Simulation summary

- surface reaction ZrCl4* + AlCl2* → AlCl3* + ZrCl3* on Al-terminated D0_23-ZrAl3(110): harmonic transition-state theory on rev-vdW-DF2 (remark: this method missed its lab check on barriers; close to its periodic image, so may depend on the cell's size) log10 of the forward rate constant in s⁻¹ (200 °C, per site at unit coverages) 6.4, log10 of the forward rate constant in s⁻¹ (300 °C, per site at unit coverages) 7.4, log10 of the forward rate constant in s⁻¹ (400 °C, per site at unit coverages) 8.2, log10 of the backward rate constant in s⁻¹ (300 °C, per site at unit coverages) 11.4
- cubic diamond (C), beryllium substitutional (BeC), charge -1, spin 1/2, about C3v symmetry, nucleus: C with 4 C at 1.53 to 1.55 Å, 4.02 Å from the atom with the most spin, mean of 3 alike: HSE06 isotropic ¹³C hyperfine coupling a 6.86 MHz, axial ¹³C hyperfine coupling b (A∥ = a + 2b) 2.68 MHz, net spin on the atom (in its Voronoi cell) 0.018 electrons, net s spin on the atom (in its PAW sphere) 0.001 electrons, net p spin on the atom (in its PAW sphere) 0.012 electrons
- ScF<sub>3</sub>(100) surface at its five-coordinated site, reaction Sc(OiPr)* + 2 F* → Sc vacancy + ScF2(OiPr)(g) at a top Sc atom (originally bonded to 5 F), simulation cell with a 1.62 nm² cross-section parallel to the surface: rev-vdW-DF2//r²SCAN+rVV10 (remark: not checked against measurements; includes a rearrangement of the surface; the vacancy's form may be peculiar to r2SCAN+rVV10) desorption energy of the etch product 5.22 eV
- HfSiO<sub>4</sub> (I4<sub>1</sub>/amd, #141), chlorine–vacancy complex (ClO–VO), at the lowest point of the migration energy curve: HSE06 (remark: not checked against measurements) relaxation volume (charge +1, Fermi level at the valence band top) 5.8 Å³, relaxation volume (charge +1, Fermi level at the conduction band bottom) 9.7 Å³
- a-Si<sub>3</sub>N<sub>4</sub> surface (4.3 NH<sub>2</sub> nm⁻², 4.3 NH nm⁻²), band of the scissor of NH2 bonded to Si (mixed with the scissor of NH2 bonded to Hf and Si; 3 modes per cell) at the reacting site after the step N-H* + HfCl4 → N-HfCl3* + HCl, cell covering 1.2 square nanometres: r²SCAN+rVV10 (remark: not checked against measurements; one small patch, and a learned potential made the glass; the product may have lower forms) infrared intensity (per cell, field normal to the surface) 45 km/mol
- HfO2 (Pca21), In on Hf's site, net spin 2 μB at charge +1 and 1 μB at charge 0: HISS (remark: the same atoms are lower as another defect) mass-weighted displacement ΔQ between the charge states (+1/0) 3.47 amu^½ Å, largest displacement of an atom between the charge states (+1/0) 0.17 Å
- interstitial H near the interface of SiO2 on relaxed Si0.25Ge0.75(001), a-SiO<sub>2</sub>, 1.0 Å from interface 2, bonding 1 Ge + 1 Si (charge +1) / 1 Si (charge -1): TASK (remark: one site in one model; one charge is only metastable; its depth differs with its charge; the same calculation in HSE06 missed its lab check) transition level above valence band of Si0.25Ge0.75 (0/-1) -0.11 eV
- oxidative addition reaction Ir(CH<sub>2</sub>CHCH<sub>2</sub>)(CO)<sub>2</sub> + CH<sub>4</sub> → IrH(CH<sub>2</sub>CHCH<sub>2</sub>)(CH<sub>3</sub>)(CO)<sub>2</sub> in the gas phase: transition-state theory with Eckart tunneling on PBE0-D3(BJ)//ωB97X-D3(BJ) (remark: the same calculation in ωB97M-V missed its lab check on rates; may be far slower at low pressure) log10 of the rate constant in cm³ molecule⁻¹ s⁻¹ (100 °C, high-pressure limit) -31.1, log10 of the rate constant in cm³ molecule⁻¹ s⁻¹ (200 °C, high-pressure limit) -27.3, log10 of the rate constant in cm³ molecule⁻¹ s⁻¹ (300 °C, high-pressure limit) -24.7, log10 of the rate constant in cm³ molecule⁻¹ s⁻¹ (400 °C, high-pressure limit) -22.9
- gas-phase dissociative ionization e⁻ + Ti(NHMe)(NMe2)3 → Ti(NMe2)3 + NHMe⁺ (rearranged) + 2 e⁻: B2GP-PLYP-D3(BJ)//ωB97X-D3(BJ) (remark: not checked against measurements) thermochemical threshold energy at 0 K 9.75 eV
- SiHI<sub>2</sub> adsorbate on Si-terminated Mo<sub>3</sub>Si(110) bearing 17.7 Mo atoms nm⁻², 1.35 nm² of surface per periodic cell: optB88-vdW//rev-vdW-DF2 (remark: the same calculation in rev-vdW-DF2 missed its lab check on clean surfaces; an adsorbed state may be short-lived) formation energy (against HI(g), SiH4(g) and H2(g)) -4.68 eV
- Pt(CH<sub>3</sub>)<sub>2</sub>(CO)<sub>2</sub>* → Pt(CH<sub>3</sub>)(CO)<sub>2</sub>* + CH<sub>3</sub>* on Pt(111): optB88-vdW//rev-vdW-DF2 (remark: the same calculation in rev-vdW-DF2 missed its lab check) activation barrier from the adsorbed reactant 0.81 eV, energy of the transition state relative to the gas-phase reactant -1.93 eV
- ordered Hf<sub>0.5</sub>Zr<sub>0.5</sub>O<sub>2</sub> (P2<sub>1</sub>, #4), argon at an interstitial site (Ar<sub>i</sub>), ordered phase of the alloy: DD-RSH-CAM (remark: the guest may have taken a host atom's site; this charge state isn't settled) distance from the Ar atom to its nearest neighbour, Hf (charge +2) 2.45 Å